According to HISS, a Si3≡C• dangling bond near the SiO2/4H-SiC polar-face interfaces, model 2 (0.9 Å into the 4H-SiC from interface 2, the C face, (000-1), of 4H-SiC against SiO2) (remark: one site in one model; one charge is only metastable; the same calculation in HSE06 failed its lab check) has a (+1/0) charge transition level above the VBM of 4H-SiC of -0.23 eV.